Simulation summary

* tetragonal In2PdNi (space group P4/mmm, tetragonal): vdW-DF2 E_f -0.10 eV/atom
* monoclinic IrRhPt10 (space group C2/m, monoclinic): HSE06 E_f 0.02 eV/atom
* CsNaS (space group P42/mmc): LDA E_f -0.96 eV/atom
* trigonal InSnTe3 (space group P-31m, trigonal): rVV10 E_f -0.15 eV/atom
* cubic ordered Mg0.5Zn0.5KF3 (space group Fm-3m, cubic): MS-PBEl E_f -2.82 eV/atom
* orthorhombic K2AuBr3Cl (space group Amm2, orthorhombic): HSE06 E_f -1.22 eV/atom
* trigonal strontium hexafluoroplumbate(IV) (space group P312, trigonal): MS0 E_f -2.66 eV/atom
* monoclinic Zr2Mo2CN (space group P2/m, monoclinic): PBEsol E_f -0.71 eV/atom
* Pd3TeSe5 (space group P3m1): BEEF-vdW E_f -0.23 eV/atom
* orthorhombic diphosphorus trisulfide (space group Pnma, orthorhombic): PET-OMat-S+D3(BJ) (machine-learned potential) E_f -0.14 eV/atom [lab value: P2S3 (phase not stated): formation enthalpy = -80 kJ/mol]
* tetragonal TiRuAuSn (space group I-4m2, tetragonal): HSE06 (remark: doubtful: it includes the strain energy of another functional's geometry) E_f -0.31 eV/atom
* rhombohedral SbAl2B2As5 (space group R3m, rhombohedral): r2SCAN+D3(BJ)-ATM+SOC (remark: doubtful: it includes the strain energy of another functional's geometry) E_f 0.07 eV/atom